zinc blende Si0.5Ge0.5(110) surface (F-43m, cubic), hydrogen-terminated film, 13.8 Å thick by DFT (PBEsol) => slab thickness between the outermost non-H nuclei 11.70 Å, shortest distance between non-H atoms 2.382 Å
c-Si(111) surface, hydrogen-terminated film, 15.7 Å thick by DFT (PBEsol) => slab thickness between the outermost non-H nuclei 13.27 Å, shortest distance between non-H atoms 2.344 Å